{"formula": "α-cristobalite SiO₂(101) with a single-silanol density of 4.9 nm⁻²", "case": "band of the Zr-O stretch of OH bonded to Zr (the higher in wavenumber of 2 such; one mode per cell) at the reacting site before the step Zr-O-H* + Hf(NMe2)4 → Zr-O-Hf(NMe2)3* + HNMe2 (earlier: ZrCl4 binds at O-H and loses Cl as HCl, then H2O replaces the grafted group's Cl with OH, releasing HCl (three times)), 1.6 nm² supercell", "xc": "rev-vdW-DF2", "remark": "such values missed their lab check in r2SCAN+rVV10; less sure, as it couples to atoms that were held", "band position (harmonic approximation) [1/cm]": 689}